DFT results

amorphous In-Ga-Zn oxide (In:Ga:Zn = 5:1:3), Zn atom (bonded to 5 O at 1.95 to 2.19 Å), defect-free, quenched sample 4
functional: HSE06 on r2SCAN geometries
remark: such values missed their lab check; a learned potential made the glass
quadrupole coupling C_Q of ⁶⁷Zn: 21.5 MHz

a C dangling bond (backed by three Si, a C adatom on the hollow site) near the interface of SiO2 on the polar faces of 4H-SiC (model 3), 0.4 Å into the amorphous SiO2 from interface 1, the Si face, (0001), of 4H-SiC against SiO2
functional: DFT (r2SCAN)
remark: one site in one model; one charge is only metastable; the same calculation in HSE06 missed its lab check
transition level above valence band of 4H-SiC (+1/0): -0.21 eV

initially bare anatase TiO2(101), after replacing 1.7 O per nm² by 2 Br each, removal of one surface atom as TiBr4(g), 1.16 nm² cell
functional: RPBE//r2SCAN+rVV10
remark: not checked against measurements; an upper bound
removal energy (at the easiest site found, with any ligands taken from the surface): 3.31 eV

otherwise clean InP(001) with the (2×4) mixed-dimer reconstruction, reaction CH3* → CH3(g) (desorption of a radical) at a surface In atom, an adjacent P free of adsorbates, cell area 2.77 nm²
functional: r2SCAN+rVV10
remark: not checked against measurements
desorption energy: 1.11 eV

amorphous In-Ga oxide (In:Ga = 1:1), In atom (neighbours O at 2.05, 2.09, 2.16, 2.22 and 2.23 Å; nearest metal In at 3.29 Å; 1.92 Å from the defect) at an O vacancy (charge +2; the missing O was bonded to 3 In; nearest metals In at 1.9 Å, In at 2.3 Å, In at 2.4 Å, In at 3.1 Å and Ga at 3.2 Å)
functional: r2SCAN ΔSCF
remark: not checked against measurements; a learned potential made the glass; without the cell's charged background, about 0.2 eV higher per unit of positive charge
core-level In 3d binding-energy shift (relative to its element's mean in the defect-free film): 0.16 eV

CH₄_ads on platinum (111)
functional: detailed balance with unit sticking on rev-vdW-DF2
remark: this method missed its lab check on binding energies
log10 of the desorption rate constant in s⁻¹ (200 °C): 11.4
log10 of the desorption rate constant in s⁻¹ (300 °C): 11.5
log10 of the desorption rate constant in s⁻¹ (400 °C): 11.5

CCHCHCCCH₂CH₂CO* dissociation into CCH₂CH₂CO* and CCHCHC* on Ru(0001)
functional: harmonic transition-state theory on RPBE//rev-vdW-DF2
log10 of the forward rate constant in s⁻¹ (200 °C): 7.1
log10 of the forward rate constant in s⁻¹ (300 °C): 8.1
log10 of the forward rate constant in s⁻¹ (400 °C): 8.8
log10 of the backward rate constant in s⁻¹ (300 °C, per site at unit coverages): 1.3

(011̄2) surface of α-AlF₃ at its pentacoordinate site, reaction Al* + N2H4(g) → Al(N2H4)* at a top Al atom (originally bonded to 5 F), surface unit cell of 1.92 nm²
functional: RPBE//r2SCAN+rVV10
remark: not checked against measurements
reaction energy of the ligand's uptake: -1.58 eV

thermal ALD of Mo on Mo(110) from Mo(N(CH3)2)4, then Si2H6, doses: 10 Pa for 2 s then 100 Pa for 10 s, with 5 s purges
functional: a mean-field microkinetic model on optB88-vdW//rev-vdW-DF2 (worse than guessing on published processes)
remark: this model missed its lab check; the model has no sink for the precursor's carbon, so any that stays limits growth; saturation is unsure, as dense layers rebuild the surface; no growth of Mo, with solid Si3N4 favoured; that may be false, as this functional puts deposition too far uphill
net Mo growth per cycle (200 °C): 0.00 atoms/nm²
net Mo growth per cycle (300 °C): 0.00 atoms/nm²
net Mo growth per cycle (400 °C): 0.00 atoms/nm²

an N vacancy near the interface of Si3N4 on Si(001), 0.3 Å into the amorphous Si3N4 from interface 1, at a site bonded to 3 Si
functional: hybrid DFT (HSE06)
remark: one site in one model; a nearby site is lower; a lower state of another sort isn't counted; the carrier is trapped on other atoms nearby; the defect moves or rebonds away from this site; not converged with the cell's size; this method missed its lab check
transition level above valence band of Si (+1/0): 0.00 eV
transition level below conduction band of Si (+1/0): 1.12 eV
transition level above valence band of amorphous Si3N4 (+1/0): 1.50 eV
transition level below conduction band of amorphous Si3N4 (+1/0): 2.94 eV

the aqueous equilibrium [Zn(H2O)6]²⁺ + C2H4NO2⁻ ⇌ [Zn(C2H4NO2)(H2O)4]⁺ + 2 H2O, ligand, in any protonation state: glycinate
functional: r2SCAN-D4/SMD//B3LYP-D4 with no outer waters
remark: the same calculation in ωB97M-V/SMD missed its lab check; the method's mean absolute error on like measurements is 8.8 log units
log10 of the binding constant at 25 °C: 12.6

bare W(110), tetrakis(dimethylamido)hafnium adsorbed on a full inhibitor layer of trichloro(propyl)silane (bound by Si(nPr)Cl3 → SiC3H7* + 3 Cl*; 1.3 per nm²), less one molecule per cell,, 1.48 nm² cell
functional: rev-vdW-DF2//r2SCAN+rVV10
remark: not checked against measurements; the inhibitors move aside, over an unknown barrier
molecular adsorption energy (negative if bound): -3.30 eV

five-coordinate site of ScF₃(100), reaction Sc(acac)2* + F* → Sc vacancy + ScF(acac)2(g) at a top Sc atom (originally bonded to 5 F), surface unit cell of 1.62 nm²
functional: RPBE//r2SCAN+rVV10
remark: not checked against measurements; a state may be metastable; crowded by its periodic images; the vacancy's form may be peculiar to r2SCAN+rVV10
desorption energy of the etch product: 2.39 eV

polar o-ZrO₂ with 9.38% of the cations replaced by Be and 4.69% of the O sites left vacant as compensation, zero external stress, one Zr₂₉Be₃O₆₁ SQS supercell, one domain, index 1 for the long axis and 3 for the polar axis, pointing along P relative to fluorite
functional: hybrid DFT (HSE06)
remark: not checked against measurements; a more distorted form of the stress-free polar phase is lower
elastic constant C11: 326 GPa
elastic constant C22: 350 GPa
elastic constant C33: 349 GPa
elastic constant C23: 115 GPa
elastic constant C13: 109 GPa
elastic constant C12: 128 GPa

electron-attachment-induced cleavage of vapor-phase WO₂S into neutral WOS and the atomic oxygen anion
functional: PBE0-D3(BJ)//ωB97X-D3(BJ)
remark: not checked against measurements; a ground state's spin is unsure
thermochemical threshold energy at 0 K: 4.93 eV

dimerized Si(100) (2×1) fully covered by NH₂/H pairs, one per dimer, with the NH₂ groups in line along one side of the row, Cl atom (bonded to Zr; one of 4 alike) of intact adsorbed ZrCl4, coverage 0.85 × 10¹⁴ cm⁻²
functional: PBEsol ΔSCF on r2SCAN+rVV10 geometries
remark: its lab check passed, but had no case like this
core-level Cl 2p3/2 binding energy (from the vacuum level of the adsorbate-free surface, calibrated to one measured line): 202.68 eV

substrate-free HfO₂ film 8 cation layers thick, cut parallel to the (112) plane of the tetragonal P42/nmc crystal, indexed with a = 3.6 Å, b = 3.6 Å, c = 5.2 Å, coverage of 5 H₂O per 36 Å² on each surface
functional: r2SCAN+rVV10
remark: not checked against measurements; the film left that phase as it relaxed, and what it became depends on the search
change from the bulk in the spacing between cation layers 1 and 2 (counted from the surface, mean of both faces): -10.7 %
change from the bulk in the spacing between cation layers 2 and 3 (counted from the surface, mean of both faces): 12.3 %
change from the bulk in the spacing between cation layers 3 and 4 (counted from the surface, mean of both faces): -11.4 %
change from the bulk in the spacing between cation layers 4 and 5 (counted from the surface, mean of both faces): 12.7 %

low quartz (silicon(IV) oxide), oxygen–germanium complex (Oᵢ–Ge_{Si}), charge +1, spin 1/2, about C1 symmetry, nucleus: O with 1 O at 1.31 Å and 1 Ge at 1.93 Å, part of the defect and with the most spin
functional: r2SCAN on HSE06 geometries
remark: in a test radical the isotropic part was over 25% off the all-electron value
isotropic ¹⁷O hyperfine coupling a: -68.2 MHz
axial ¹⁷O hyperfine coupling b (A∥ = a + 2b): -87.2 MHz

gas-phase dissociative ionization e⁻ + GaCl3(thf) → GaCl2(thf) + Cl⁺ + 2 e⁻, thf: tetrahydrofuran
functional: ωB97M-V//ωB97X-D3(BJ)
remark: not checked against measurements
thermochemical threshold energy at 0 K: 17.48 eV

gas-phase dissociative ionization e⁻ + Et2S2 → CH3CH2S⁺ (rearranged) + CH3CH2S + 2 e⁻, parent molecule: diethyl disulfide
functional: B2GP-PLYP-D3(BJ)//ωB97X-D3(BJ)
remark: not checked against measurements
thermochemical threshold energy at 0 K: 9.87 eV

gas-phase dissociative electron attachment e⁻ + Ru(MeCp) → Ru + MeCp⁻
functional: r2SCAN-D4//ωB97X-D3(BJ)
remark: not checked against measurements; an atom's spin-orbit lowering may be too small
thermochemical threshold energy at 0 K: 1.57 eV

single Ru adatom at an A step (with a square microfacet) of Co(0001)
functional: r2SCAN+rVV10
remark: this method missed its lab check on metal adatoms
adsorption energy at the step's foot, from the free atom (negative if bound): -5.724 eV

gaseous SiFI3, name: fluorotriiodosilane
functional: binary-encounter-Bethe (BEB) theory on Hartree-Fock orbitals with an ωB97M-V threshold
remark: not checked against measurements
total electron-impact ionization cross section at 70 eV: 17.7 Å²
total electron-impact ionization cross section at 100 eV: 16.4 Å²
total electron-impact ionization cross section at 200 eV: 12.3 Å²
total electron-impact ionization cross section at 500 eV: 6.88 Å²
total electron-impact ionization cross section at 1000 eV: 4.10 Å²

2×1-reconstructed Si(001), otherwise H-terminated, reaction GeH3* + H* → GeH2* + H2(g) (elimination from an adsorbed fragment; the group's H leaves with the other site's H) at neighbouring atoms of two dimers in one row (Ge-GeH3 and Ge-H), surface cell area 2.36 nm²
functional: RPBE//r2SCAN+rVV10
remark: not checked against measurements
activation barrier: 2.01 eV
reverse barrier (from an intermediate): 1.30 eV

MoI₃···HI product complex formed by gas-phase abstraction from MoI₄ by atomic hydrogen, multiplicity = 4
functional: ωB97X-D3(BJ)
entropy at 298 K and 1 bar relative to the separated reactants: -66.7 J/(mol K)
total Hirshfeld charge on the first reactant's atoms: -0.08 e
net spin population on the first reactant's atoms: 3.00

the gas-phase reaction ScCp2(SMe) → ScCp2 + SMe
functional: a collision-limit estimate on r2SCAN-D4//PBE0-D3(BJ)
remark: not checked against measurements
log10 of an upper bound on the high-pressure rate constant in s⁻¹ (200 °C): -18.6
log10 of an upper bound on the high-pressure rate constant in s⁻¹ (300 °C): -12.0
log10 of an upper bound on the high-pressure rate constant in s⁻¹ (400 °C): -7.4

one Xe atom on free-standing monolayer h-BN with a triangular nine-atom hole (six B and three N) whose 9 rim atoms each carry one H, at the equilibrium physisorption geometry
functional: r2SCAN+rVV10
net spin moment: 0.00 μB

MgO (magnesium monoxide), hydrogen–boron complex (Hᵢ–B_{Mg}), charge 0, C3v symmetry, local vibrational mode: the highest of 4, mainly a stretch of B-H
functional: DFT (r2SCAN)
isotope shift of the harmonic wavenumber (D in place of the defect's H): -807.8 cm-1
harmonic H/D wavenumber ratio (D in place of the defect's H): 1.360
isotope shift of the harmonic wavenumber (¹⁰B in place of ¹¹B at the defect's B): 11.5 cm-1

fluorinated β-phase Ga₂O₃(010) with 11.6 F per square nanometre, reaction Ga(acnac)* + 2 F* → Ga vacancy + GaF2(acnac)(g) (acnac = 4-iminopent-2-en-2-olate) at a top Ga atom (originally bonded to 3 F and 2 O), surface unit cell of 1.37 nm²
functional: r2SCAN+rVV10
remark: not checked against measurements; the surface is metastable, as it has a lower form
desorption energy of the etch product: 5.16 eV

NH₂/NH-bearing a-Si₃N₄ in a rearranged geometry after 3.4 NH₂ → Br substitutions per nm², surface unit cell of 1.16 nm²
functional: RPBE//r2SCAN+rVV10
remark: a rebuilt layer, which a real surface needn't reach; one patch of a glass that a learned potential made
shift of the vacuum level from the unmodified surface (against the potential deep in the slab): 1.15 eV

surface-bound CO₂ on (001)-oriented, Mo/N-terminated beta-phase Mo₂N
functional: rev-vdW-DF2
shortest bond from adsorbate O to surface Mo: 2.09 Å
shortest bond from adsorbate C to surface Mo: 2.16 Å
O-C bond length within the adsorbate: 1.31 Å

zircon-type hafnium(IV) silicate, fluorine–boron complex (F_{O}–B_{Si}), charge 0, Cs symmetry, local vibrational mode: the 2nd highest of 3
functional: DFT (r2SCAN)
remark: its lab check passed, but had no case like this; may lie within the host's longitudinal optical band
harmonic wavenumber: 1137 cm-1
harmonic wavenumber (¹⁰B in place of ¹¹B at the defect's B): 1167 cm-1